DFT results

1. P-doped amorphous SiO2 (PSG) with eight Si atoms for every P atom (simulation cell Si32P4O74), reaction P-O + H2O → P-OH + H-O of one molecule with one P-O bond, encounter complex before reaction at one bond taken as typical, 1.54 Å long, attacked P 4-fold coordinated by O, leaving O attached to 1 P and 1 Si at 157° from the bond: r²SCAN+rVV10 (remark: the glass is a bond-switching model; other bonds change too) distance from the attacked P to the leaving O 1.53 Å, distance from the attacked P to the molecule's O 2.90 Å, distance from the molecule's O to the transferred H 1.03 Å, distance from the leaving O to the transferred H 3.22 Å
2. BPSG oxide with atomic ratios B/Si = 3/14 and P/Si = 2/14 (simulation cell Si28B6P4O75), reaction P-O + HF → P-F + H-O of one molecule with one P-O bond, encounter complex before reaction at one bond taken as typical, 1.57 Å long, attacked P 4-fold coordinated by O, leaving O attached to 1 P and 1 Si at 134° from the bond: r²SCAN+rVV10 (remark: the glass is a bond-switching model) distance from the attacked P to the leaving O 1.55 Å, distance from the attacked P to the molecule's F 3.23 Å, distance from the molecule's F to the transferred H 0.98 Å, distance from the leaving O to the transferred H 3.81 Å